DFT results

Compound & Space group & Case & Theory & Result \\
\hline
Co$_5$AgSn$_2$ & No. 38 & pressurized to 5 GPa & SevenNet-0 (machine-learned potential) & atomic volume 14 A^3/atom \\
Hf$_2$ZrVO$_8$ & No. 65 & -3.6% biaxial (001) strain at constant perpendicular cell length & MACE-MPA-0 (machine-learned potential) & strain energy per atom 43.49 meV/atom; average in-plane normal stress (+ tensile, − compressive) -17.25 GPa \\
CdZnTe$_2$ & No. 156 & - & SCAN & atomic volume 31 A^3/atom \\
Ca$_3$Pb & No. 221 & under uniaxial strain of +0.8% in the [001] direction & PET-OMAD-S (machine-learned potential) & atomic volume 31 A^3/atom \\